aqueous conversion of [Hf(OH)5(H2O)]⁻ (octahedral, singlet) to [Hf(OH)5(H2O)2]⁻ (pentagonal bipyramidal, singlet), balanced by liquid water | PBE0-D3(BJ)/SMD//B3LYP-D4 with no outer waters (remark: not checked against measurements) | ΔG°(25 °C): 36.3 kJ/mol
gas-phase dissociative ionization e⁻ + RhH(chd) → Rh(chd)⁺ + H + 2 e⁻, chd: 1,3-cyclohexadiene | B2GP-PLYP-D3(BJ)//ωB97X-D3(BJ) (remark: not checked against measurements) | thermodynamic energy threshold E$_{thr}$ at 0 K: 8.68 eV
SiH$_3$OCH(CH$_2$N(CH$_3$)$_2$)(CH$_3$)/Si-terminated NiSi$_2$(111) | detailed balance with unit sticking on rev-vdW-DF2 (remark: this method missed its lab check on binding energies; some starts fell apart, so it may be short-lived) | log10 k$_{des}$(200 °C) in s⁻¹: 9.5 | log10 k$_{des}$(300 °C) in s⁻¹: 10.9 | log10 k$_{des}$(400 °C) in s⁻¹: 11.9
an extra Na atom in amorphous ZrSiO4, Fermi level at mid-gap | r²SCAN (remark: not checked against measurements; a learned potential made the glass) | energetically favored charge state: 1 e
Ag$_2$SrSi$_2$ [I4/mmm] | RPBE + Boltzmann transport (remark: the same calculation in r2SCAN missed its lab check) | a-axis phonon-limited resistivity at 673 K: 33.5 micro-ohm cm | ρ$_{ph}$ along the c axis at 673 K: 20.1 micro-ohm cm | directionally averaged electron-phonon resistivity at 673 K: 27.4 micro-ohm cm
β-Si$_3$N$_4$(0001) surface with 6.0 NH$_2$ and 6.0 NH groups per nm², surface N atom (bonded to 2 H and Si, and to Al of the adsorbate; donating an H bond to N; level with the adsorbate-free surface's top heavy atom) beside intact adsorbed AlMe3, coverage 0.67 per nm² | r²SCAN+rVV10 | smallest bond length d(N–H): 1.02 Å | maximum N–H bond length: 1.03 Å | bonded N–Si distance: 1.78 Å | distance from surface N to the bonded Al atom of the adsorbate: 2.03 Å | donated H-bond length (H···N): 1.98 Å
a-In-Ga-O (cation ratio In:Ga = 1:5), O atom (bonded to 1 In and 3 Ga; 2.59 Å from the defect) at interstitial H (charge -1; as H on metal; nearest metals Ga at 1.7 Å, In at 2.0 Å, Ga at 3.1 Å, Ga at 3.2 Å and Ga at 3.2 Å) | HSE06 on r²SCAN geometries (remark: such values missed their lab check; a learned potential made the glass; usually not the lowest form at this charge; includes a lasting rearrangement of the glass; the sign means little, as η is near 1) | C_Q(¹⁷O): 1.67 MHz
vertical heterostructure of MoS$_2$, WS$_2$ and MoS$_2$ monolayers stacked AbA CaC AcA from the bottom up, sites lettered from the bottom, anions in capitals, strained to a common lattice | rev-vdW-DF2 (remark: not checked against measurements) | lattice constant: 3.166 Å | binding energy per interface between layers: 22.61 meV/Å^2 | potential step ΔV (upper minus lower vacuum): 62.7 mV | 2D electric polarization along the upward surface normal: 0.555 pC/m